Computed values

* Al(CH3)3 adsorbed on Al/Sc-terminated Al3Sc(111) precovered with 7.7 Br per nm², 1.16 nm² cell: rev-vdW-DF2 Al-C bond length within the adsorbate 1.97 Å